## tetragonal TiNb2Mn3 (#123), under uniaxial strain of +1% in the [100] direction
GGA-PBEsol results
remark: without LO-TO splitting
maximum zone-center phonon frequency (no LO-TO splitting): 329 cm-1

## tetragonal ZrAu2Ga (#139)
OFR2 results
volume per atom: 17.8 Å3/atom

## monoclinic Au2In2SeS3 (#8)
DD-PBE0 results
calculated E_g: 3.06 eV

## tetragonal Cd2Hg2ZnS5 (#119)
mBJ results
calculated E_g: 1.79 eV

## trigonal Mg3Zn2 (#164)
PET-MAD-S 1.6 (machine-learned potential) results
elastic stiffness constant C44: 31.17 GPa
Poisson's ratio (Hill): 0.258
polycrystalline P-wave velocity: 5.076 km/s
v_t (polycrystal): 2.899 km/s
Debye temperature from elastic constants: 355.4 K

## tetragonal SrCu2O2 (#141)
PET-OMAD-S (machine-learned potential) results
volume per atom: 14.2 Å3/atom

## monoclinic BiScS3 (#11)
GGA-PBEsol results
v_t (polycrystal): 1.916 km/s
Debye temperature from elastic constants: 218.3 K

## monoclinic Ga2Al2As3Sb (#5), -1% (001) biaxial strain
HISS results
calculated E_g: 1.86 eV

## tetragonal Ta2Zr2GeSi (#99)
mBEEF results
volume per atom: 17.5 Å3/atom

## trigonal BaGaAs (#156)
GGA-PBEsol results
formation energy from the elements: -0.75 eV atom⁻¹

## rhombohedral Be5STe4 (#160), -1% (10-10) biaxial strain
SevenNet-l3i5 (machine-learned potential) results
E_strain: 1.323 meV atom⁻¹
average in-plane normal stress (+ tensile, − compressive): -1.026 GPa

## monoclinic Cs4Cu4Te3Se (#8), under uniaxial strain of -4.5% in the [100] direction
GGA-PBEsol results
calculated E_g: 1.44 eV